formula; space group; case; theory; remark; result
Al₄NbNi₂Ta; No. 8; W_{Ta}, substituted fraction x = 1/4; GAM; doubtful: it includes the strain energy of another functional's geometry; energy of substitution 0.76 eV
TaIr5; Cmmm; neutral Ta vacancy, 36-atom cell; N12; -; DOS near E_F (about ±0.4 eV) 0.828 states/eV per atom
Cd₅S₄Se; No. 166; (11-20) surface, 3.8 Å thick; HSE06; doubtful: it includes the strain energy of another functional's geometry; surface formation energy 0.40 J/m2
Ta6MoC7; C2/m; Sc substituting for Ta (site 1 of 3), 1 in 18; TM; -; DOS near E_F (about ±0.4 eV) 0.332 states/eV per atom